Computed values

With rigid-ion Morse (force field), we obtain for TiAl2MgO6 (space group #146) a bulk modulus K of 212 GPa.
Calculations on ZnRhSr (space group #187) with HSE06 yield a wavenumber of the lowest-lying optical phonon at the Brillouin zone centre (negative if imaginary) of 103.1 cm⁻¹.
Calculations on InCsS2 (space group #119) with PBEsol yield a Hill-averaged shear modulus G_H of 18.99 GPa, a Hill Young's modulus E_H of 48.19 GPa, a C11 of 76.60 GPa, a C12 of 8.41 GPa and a C13 of 21.72 GPa.
Calculations on MoTiSe2Te2 (space group P2/m) with rVV10+SOC yield an electronic density of states near the Fermi level (within about 0.2 eV) of 0.785 states/eV per atom.
Calculations on GaSnSr2Si (space group #6) with PBEsol yield a Debye temperature Θ_D from the average sound velocity of 261.3 K.
Calculations on NiRh2Mo3 (space group #187) with PBEsol yield a bulk modulus K of 276 GPa.
Calculations on GaAl3N2As2 (space group P3m1) with PET-OMAD-S (machine-learned potential) yield a wavenumber of the lowest-lying optical phonon at the Brillouin zone centre (negative if imaginary) of 44.20 cm⁻¹.
Calculations on Mg2Zn3S4Te (space group R3m) (-0.75% biaxial strain in the (0001) plane) with GW (G0W0 from r2SCAN) yield a calculated smallest direct gap of 1.655 eV.
Calculations on Ta8MnMo (space group P-1) with r2SCAN yield a calculated density of 15.57 g/cm3, a nearest-neighbor distance averaged over all atoms of 2.716 Å, an a of 5.418 Å, a b of 5.423 Å, a c-axis lattice parameter of 6.348 Å and a Mo–neighbour distance averaged over the 8 closest atoms of 2.736 Å.
Calculations on magnesium boron nitride (space group #194) (+3% strain along [1-100], no Poisson relaxation) with r2SCAN yield a static dielectric constant κ of 9.1.
With r2SCAN, we obtain for AlZnMoTi (space group #47) a calculated density of 6.553 g/cm3, a nearest-neighbor distance averaged over all atoms of 2.661 Å, an a of 3.522 Å, a b of 3.990 Å, a c-axis lattice parameter of 4.259 Å and a mean distance between the zinc site and the 12 closest atoms of 2.781 Å.
Calculations on AuCu4Hf (space group #216) with HSE06 yield a wavenumber of the lowest-lying optical phonon at the Brillouin zone centre (negative if imaginary) of 97.00 cm⁻¹.
Calculations on Zn2BeOTe2 (space group #186) with PBEsol yield a wavenumber of the lowest-lying optical phonon at the Brillouin zone centre (negative if imaginary) of -64.29 cm⁻¹.
Calculations on InCd2AgS4 (space group #121) with PBE0 (remark: without LO-TO splitting) yield a highest Γ-point phonon frequency of 320 cm⁻¹.
With PBEsol, we obtain for Be4Se3O (space group #215) a calculated bandgap of 1.45 eV.
Calculations on V2SiMoC4 (space group #156) with r2SCAN (remark: without LO-TO splitting) yield a highest Γ-point phonon frequency of 740 cm⁻¹.